| crystal | space group | system | functional | mean electron mass [electron masses] |
|---|---|---|---|---|
| ordered In0.875Al0.125P | No. 111 | - | PBEsol | 0.07 |
| BaSrTi2O6 | Amm2 | - | mBJ | 0.90 |
| AlGaN5Y3 | No. 8 | - | LDA | 0.32 |
| alpha-GaPO4 | P3121 | +2% biaxial strain in the (0001) plane | PBE+D3(BJ) | 0.52 |